Calculated properties

We ran r2SCAN on LuCoMnSi2 in I-4m2 and found that its density of states within about 0.4 eV of the Fermi level is 0.529 states/eV per atom, its spin polarisation near the Fermi level is 20.26 % and its largest spin moment on one atom is 2.806 μB.
When a neutral vacant Sr site in SrRh$_{2}$ in Fd-3m, no. 227 (24-atom cell) is calculated with r2SCAN, the density of states within about 0.4 eV of the Fermi level is 1.128 states/eV per atom.
When neutral interstitial Ta in TaNbC in P3m1, no. 156 (27-atom cell) is calculated with PBEsol, the density of states within about 0.4 eV of the Fermi level is 0.393 states/eV per atom.
When HfSc$_{3}$N$_{4}$ in Pm-3m, no. 221 is calculated with WC (remark: doubtful), the density of states within about 0.4 eV of the Fermi level is 0.147 states/eV per atom.
We ran PBEsol on Hg at the Ga position in Cr$_{3}$Ga in Pm-3n, no. 223 (25% Hg) and found that its density of states within about 0.4 eV of the Fermi level is 0.761 states/eV per atom.
We ran PBE on Fe$_{4}$Co$_{6}$Mn$_{5}$Ni in Fmmm, no. 69 (remark: doubtful) and found that its density of states within about 0.4 eV of the Fermi level is 1.134 states/eV per atom, its spin polarisation near the Fermi level is -16.94 %, its largest spin moment on one atom is 2.522 μB and its energy of mixing from Fe2Co3Ni3 and Fe2Co3Mn3 in the Pmmm structure is -3.365 meV/atom.
We ran PBE on Pd$_{2}$TeSe$_{3}$ in Pc, no. 7 and found that its density of states within about 0.4 eV of the Fermi level is 0.588 states/eV per atom.
We ran PBE on a neutral Mg-on-Pt antisite in Li2Mg4PtNi in R-3m (32-atom cell) and found that its density of states within about 0.4 eV of the Fermi level is 0.409 states/eV per atom.
When P substituting for S (next to 3 W) in NbWS4 in P-6m2 (1 in 16) is calculated with PBE+D3(BJ) (remark: doubtful), the density of states within about 0.4 eV of the Fermi level is 0.468 states/eV per atom.
We ran PBE on Ba$_{2}$IrO$_{4}$ in I4/mmm, no. 139 and found that its density of states within about 0.4 eV of the Fermi level is 0.420 states/eV per atom.
We ran r2SCAN on WPdGe in P-62m, no. 189 and found that its density of states within about 0.4 eV of the Fermi level is 0.613 states/eV per atom.
When Cr at the Fe position in FeB in Cmcm, no. 63 (25% Cr) is calculated with PBE, the density of states within about 0.4 eV of the Fermi level is 0.699 states/eV per atom, the spin polarisation near the Fermi level is -13.19 %, the net spin moment of the cell is 4.872 μB and the largest spin moment on one atom is 1.501 μB.
We ran LDA on a neutral vacant Nb site in C11b NbSi$_{2}$ (27-atom cell) and found that its density of states within about 0.4 eV of the Fermi level is 0.446 states/eV per atom.
We ran r2SCAN on Mo$_{3}$Ir in P4$_{2}$/mmc, no. 131 (under -1.2% of biaxial strain in the (001) plane) and found that its density of states within about 0.4 eV of the Fermi level is 1.019 states/eV per atom.
When Cr$_{3}$Fe$_{3}$Ir$_{2}$ in P-6m2, no. 187 is calculated with r²SCAN+SOC, the density of states within about 0.4 eV of the Fermi level is 0.958 states/eV per atom.
We ran PBEsol on Mg at the In position in CaIn$_{2}$Si$_{2}$ in P4mm, no. 99 (12.5% Mg) (remark: doubtful) and found that its density of states within about 0.4 eV of the Fermi level is 0.230 states/eV per atom.